Computed values

At the r2SCAN level, Hf2FeSi (space group No. 63) (remark: doubtful: it includes the strain energy of another functional's geometry) shows a ΔHf of -0.50 eV atom⁻¹.
According to r2SCAN, Pt2AlSi (space group No. 11) has a ΔHf of -0.89 eV atom⁻¹.
According to r2SCAN, KLiCdS2 (space group No. 12) has a ΔHf of -1.23 eV atom⁻¹.
According to SOGGA, RhNiPt2Al4 (space group No. 44) (remark: doubtful: it includes the strain energy of another functional's geometry) has a ΔHf of -0.89 eV atom⁻¹.
At the r2SCAN level, CaLaCo4As4 (space group No. 123) shows a ΔHf of -0.69 eV atom⁻¹.
According to SCAN, Sn2CuO3 (space group Pmmn) (remark: doubtful: it includes the strain energy of another functional's geometry) has a ΔHf of -1.10 eV atom⁻¹.
According to r2SCAN+rVV10, Nb3VSe8 (space group P-6m2) has a ΔHf of -0.96 eV atom⁻¹.
According to PET-MAD-S 1.6 (machine-learned potential), Ag2CuIn (space group No. 156) has a ΔHf of 0.11 eV atom⁻¹.
According to PET-OMat-S (machine-learned potential), Ni2NbGe2 (space group No. 139) has a ΔHf of -0.25 eV atom⁻¹.
According to r2SCAN, Sr2Pt3AuPb4 (space group No. 115) has a ΔHf of -0.55 eV atom⁻¹.
At the SevenNet-0 (machine-learned potential) level, FeNiPt6 (space group No. 139) shows a ΔHf of 0.03 eV atom⁻¹.
According to SevenNet-l3i5 (machine-learned potential), Zr2Ti2C3N (space group No. 166) has a ΔHf of -1.05 eV atom⁻¹.